Calculated properties

formula; system; method; remark; result
α-cristobalite SiO2(101) surface with a coverage of 4.9 F/nm²; "etch step (*O)SiF3 + H(g) → *OH + SiF3(g) (H• breaking the last Si-O back bond, from the O side; once the site has reacted with 2 HF), A_cell = 1.63 nm²"; HSE06-D3(BJ)//r²SCAN+rVV10 with a CCSD(T) cluster correction; "this method missed its lab check on barriers; a lower path may exist; semilocal DFT tends to lower or remove radicals' barriers"; "E(TS) − E(adsorbed reactants) 1.89 eV; transition-state energy minus the sum of the isolated reactant energies 1.88 eV; Ea,rev (from adsorbed products) 1.23 eV; overall energy barrier (largest increase from any state to a subsequent one, including desorption) 1.89 eV"
slab of Si(110) whose top-layer atoms are each capped with one H; etch step (*Si)(*SiH)2SiH + HF(g) + H2O(g) → (*Si)(*SiH)2SiF + H2(g) + H2O(g) (HF replacing H, with H2O as the proton's relay), A_cell = 1.25 nm²; r²SCAN+rVV10; this method missed its lab check on barriers; "E(TS) − E(adsorbed reactants) 1.18 eV; transition-state energy minus the sum of the isolated reactant energies 0.47 eV; Ea,rev (from adsorbed products) 1.76 eV"
H-passivated Si(001)-2×1, except at the reaction site, with a single subsurface C atom just below that site; reaction Cl* + H* → HCl(g) (recombinative desorption) at the two atoms of one dimer (Si-Cl and Si-H), in-plane supercell area 2.36 nm²; r²SCAN+rVV10; "this method missed its lab check on barriers; no saddle was found"; energy barrier 3.16 eV
a-HfO2 with a surface OH coverage of 6.7 per nm²; reaction Mo(C6H6)2 → Mo(C6H6)* + C6H6, in-plane cell area 1.19 nm²; HSE06-D3(BJ)//r²SCAN+rVV10; "r2SCAN+rVV10 missed its lab check on barriers; a lower path may exist; one patch of a glass that a learned potential made; the saddle covers only part of the step; the saddle may be that of another motion"; ETS − EIS, with the adsorbed state as initial state (IS) 1.82 eV